When Sn substituting for Ga in In2GaP2As [I-4m2] (1 in 5) is calculated with r2SCAN, the a-axis length is 4.151 Å, the lattice constant c is 17.60 Å, the ⟨d_NN⟩ (dopant site, 4-fold coordination) is 2.625 Å and the ΔV/V (per-atom volumes) is 2.465 %.
When a W dopant on a Cr site (W_Cr) in chromium mononitride [I4/m] (substituted fraction x = 1/12) is calculated with r2SCAN, the a-axis length is 7.585 Å, the ⟨d_NN⟩ (dopant site, 4-fold coordination) is 1.978 Å and the ΔV/V (per-atom volumes) is 1.591 %.
We ran r2SCAN on PtNi3La2Ge4 [C222] and found that its a-axis length is 5.965 Å, its lattice parameter b is 5.974 Å and its lattice constant c is 9.876 Å.
We ran r2SCAN on FeCrSi [F-43m] and found that its a-axis length is 5.311 Å, its ρ is 6.026 g/cm³, its nearest-neighbor distance averaged over all atoms is 2.300 Å and its shortest interatomic contact is 2.300 Å.